First-principles data

When a neutral Al atom on Ga's site in clean GaP(001)-(2×4) in the mixed-dimer model (2.36 nm² surface cell) is calculated with HSE06-D3(BJ)//r2SCAN+rVV10 (remark: r2SCAN+rVV10 missed its lab check), the total-energy difference E_surface layer − E_6th layer is 0.54 eV, the segregation energy from the sixth atomic layer to the second atomic layer (a fourfold site next to one cation) (negative if favourable) is 0.08 eV, the segregation energy from the sixth atomic layer to the second atomic layer (a fourfold site next to two cations) (negative if favourable) is 0.40 eV, the segregation energy from the sixth atomic layer to the second atomic layer (a threefold site next to one cation) (negative if favourable) is 0.45 eV and the E(layer 4) − E(layer 6) is -0.05 eV.

When the gas-phase dissociation BPhCl2⁻ → BCl2⁻ + Ph is calculated with ωB97M-V//ωB97X-D3(BJ) (remark: not checked against measurements), the E_diss at 0 K is 4.46 eV.

When gaseous TeOF2 (name: difluorooxotellurium) is calculated with binary-encounter-Bethe (BEB) theory on G0W0 levels//ωB97X-D3(BJ) (remark: this method missed its lab check), the total electron ionization (EI) cross-section maximum is 7.79 Å².

When an ordered alloy with Cu on 1 of 16 Ru sites in Ru (P63/mmc) (neutral Ru15Cu cell of symmetry P-6m2, in tension along [0001], other stresses relaxed) is calculated with r2SCAN (remark: run without spin, though a magnetic state lies lower at the highest stress), the interatomic distance for the most elongated Ru–Ru neighbor pair under 0% tensile strain is 2.634 Å, the interatomic distance for the most elongated Ru–Ru neighbor pair under 1% tensile strain is 2.649 Å, the interatomic distance for the most elongated Ru–Ru neighbor pair under 2.5% tensile strain is 2.672 Å, the interatomic distance for the most elongated Ru–Ru neighbor pair under 5% tensile strain is 2.716 Å, the interatomic distance for the most elongated Ru–Ru neighbor pair under 7.5% tensile strain is 2.776 Å and the interatomic distance for the most elongated Ru–Ru neighbor pair under 8.8% tensile strain is 2.838 Å.